Calculated properties

In the lab, B2O3 (P3121) shows a band gap of 9.0 eV (α, hexagonal). HSE06 predicts that α-B2O3 (P3_121) has a computed E_g (direct) of 8.71 eV and a computed E_g (with SOC) of 8.46 eV.